Simulation summary

crystal & space group & system & functional & result \\
\hline
AsBaSb & No. 38 & P = 4.5 GPa & PET-MAD-S 1.6 (machine-learned potential) & volume 29 Å³/atom \\
Ba$_{2}$O$_{6}$PbPt$_{2}$Sr & No. 8 & (010) plane strained biaxially by +1.6% & r²SCAN+rVV10+SOC & calculated band gap 0.7 eV \\
Co$_{2}$PdPt & No. 123 & - & r2SCAN & volume 13 Å³/atom \\
TiMo6 & R-3m & - & PET-OMat-S (machine-learned potential) & volume 16 Å³/atom \\